- free-standing (110) slab of cubic (Fm-3m) HfO₂ with 3 cation layers, bare slab, symmetry preserved: r2SCAN+rVV10 (remark: not checked against measurements; keeps its phase only while its symmetry is held) cation Bader charge averaged over cation layer 1 on both sides (layer 1 = outermost) 2.62 e, cation Bader charge averaged over cation layer 2 on both sides (layer 1 = outermost) 2.69 e
- isolated slab with 6 metal-atom layers built from bulk P42/nmc ZrO₂ in the (110) orientation, orientation referred to a 3.6 Å × 3.6 Å × 5.2 Å cell, in-plane strain εxx = εyy = -3%, uncovered faces: r2SCAN+rVV10 (remark: not checked against measurements; it may have no barrier to the lower form; only metastable) cation Bader charge averaged over cation layer 1 on both sides (layer 1 = outermost) 2.60 e, cation Bader charge averaged over cation layer 2 on both sides (layer 1 = outermost) 2.68 e, cation Bader charge averaged over cation layer 3 on both sides (layer 1 = outermost) 2.68 e
- unsupported 5-cation-layer Hf₀.₅Zr₀.₅O₂ (-111) slab cleaved from the monoclinic P21/c phase, Hf and Zr on alternating planes, each surface covered with 3 NH₃ per 44 Å² cell: r2SCAN+rVV10 (remark: not checked against measurements; sensitive to the arrangement of H) mean Bader charge of the cations in cation layer 1 from the higher-vacuum-level face 2.65 e, mean Bader charge of the cations in cation layer 2 from the higher-vacuum-level face 2.66 e, mean Bader charge of the cations in cation layer 3 from the higher-vacuum-level face 2.67 e, mean Bader charge of the cations in cation layer 4 from the higher-vacuum-level face 2.67 e, mean Bader charge of the cations in cation layer 5 from the higher-vacuum-level face 2.65 e